- the reaction Si2H6* → SiH3SiH2* + H* on Mo(110) precovered with 10.7 F per nm², 1.12 nm² cell: harmonic transition-state theory on optB88-vdW//rev-vdW-DF2 (remark: the same calculation in rev-vdW-DF2 missed its lab check on clean surfaces' barriers; the layer rearranges into a higher form than its reference, and a lower one may exist; the layer has a lower arrangement that the search missed) log10 of the backward rate constant in s⁻¹ (300 °C, per site at unit coverages) -4.0
- the reaction Si2H6* + Br* → SiH3SiH2* + HBr* on Si-terminated hexagonal MoSi2(10-11): harmonic transition-state theory on RPBE//rev-vdW-DF2 (remark: a bond is so stretched that an adsorbate may be little more than its pieces) log10 of the backward rate constant in s⁻¹ (300 °C, per site at unit coverages) 3.8